First-principles data

Within DFT (r2SCAN), Ba2SrCaSb2 [No. 115] is found to have a lowest optical phonon frequency at Γ (imaginary shown as negative) of 40.86 cm-1.

MgH4O2Br2 [No. 12] was studied in OFR2, where its calculated electronic band gap equals 4.65 eV.

Within DFT (LDA), Y6Cu2AlIn3 [I4mm] (remark: doubtful: it includes the strain energy of another functional's geometry) is found to have an enthalpy of formation of -0.39 eV atom⁻¹.

Ag4NiZn3 [P4/mmm] was studied in hybrid DFT (HSE06), where its mean density of states in a window of roughly ±0.2 eV centred on EF equals 0.291 states/eV per atom.

Within hybrid DFT (HSE06), ZrCu2Ga [No. 123] is found to have a calculated electronic band gap of 0.00 eV.

SnPt2S6 [No. 12] was studied in HSE06+D3(BJ), where its calculated direct band gap equals 2.143 eV and its hole effective mass (harmonic mean over directions) equals 0.750 mₑ.

Within rVV10, HgGeTe [P3m1] is found to have a mean density of states in a window of roughly ±0.4 eV centred on EF of 0.147 states/eV per atom.

Within DFT (r2SCAN), B11 TiAu [No. 129] (+2.4% uniaxial strain along [001], other dimensions held) (remark: without LO-TO splitting) is found to have a top zone-centre optical mode of 276 cm-1.

MoAlN2 [No. 141] was studied in PET-OMat-S (machine-learned potential), where its volume equals 9.4 Å³/atom.

Co4Ti3Al [No. 229] was studied in PET-OMat-S (machine-learned potential), where its enthalpy of formation equals -0.48 eV atom⁻¹.

Ag2CS3 [No. 11] was studied in vdW-DF2, where its volume equals 23.4 Å³/atom.

W2Mo [No. 65] was studied in DFT (r2SCAN), where its electron-phonon coupling parameter equals 0.305 and its electron mean free path λ (300 K) equals 15.65 nm.

CaSn2 [No. 164] (+4.5% uniaxial strain along [11-20], other dimensions held) was studied in DFT (r2SCAN), where its lowest optical phonon frequency at Γ (imaginary shown as negative) equals 108.4 cm-1.

Within DFT (LDA), ZrPtPb [No. 216] (remark: without LO-TO splitting) is found to have a top zone-centre optical mode of 181 cm-1.

TaRu4Al3 [No. 123] was studied in DFT (r2SCAN), where its crystallographic density Dx equals 9.956 g/cm³, its average nearest-neighbour interatomic distance equals 2.613 angstrom, its cell length a equals 4.286 angstrom, its c equals 6.048 angstrom and its average distance from the Ta site to its 8 nearest neighbors equals 2.643 angstrom.

Within hybrid DFT (HSE06), RuCuGa2 [No. 123] (remark: doubtful: it includes the strain energy of another functional's geometry) is found to have an enthalpy of formation of -0.30 eV atom⁻¹.

Within r2SCAN-L, AgSb [No. 141] is found to have a volume of 23.0 Å³/atom.

Within SevenNet-l3i5 (machine-learned potential), Sn2TaNbO7 [Cm] is found to have a transverse acoustic velocity vT in polycrystalline form of 2.313 km s⁻¹ and a Debye temperature ΘD from the average sound velocity of 317.7 K.

CaZnW2O8 [No. 82] was studied in r2SCAN-L (remark: doubtful), where its hole effective mass (harmonic mean over directions) equals 2.135 mₑ.

Within DFT (r2SCAN), Au2Cd3 [No. 166] is found to have a mean density of states in a window of roughly ±0.2 eV centred on EF of 0.297 states/eV per atom.

Within hybrid DFT (HSE06), Cd2HgZnSe3S [No. 25] (+1.2% biaxial strain in the (001) plane) is found to have a calculated electronic band gap of 1.16 eV.

TlScCl2F4 [No. 12] was studied in TASK (remark: doubtful), where its hole effective mass (harmonic mean over directions) equals 1.301 mₑ.

Within DFT (LDA), YRh2Zn3 [No. 191] is found to have a volume of 15.8 Å³/atom.

Within PET-OMat-S (machine-learned potential), Ni8Sn [I4/mmm] is found to have an enthalpy of formation of -0.04 eV atom⁻¹.